DFT results

compound, space group, case, functional, remark, magnetic moment per atom [μB/atom]
NiFe2Se4 (110) surface, "C2/m, #12", film 9.9 angstroms in thickness, r²SCAN+rVV10, doubtful, 0.8
Fe2Co3Ga (10-10) surface, "P-3m1, #164", film 10.3 angstroms in thickness, LDA, -, 1.6
CrPt5 (010) surface, "Cmmm, #65", film 17.5 angstroms in thickness, HSE06, -, 0.7
LuVO3 (100) surface, "Pnma, #62", film 5.5 angstroms in thickness, HSEsol, -, 0.4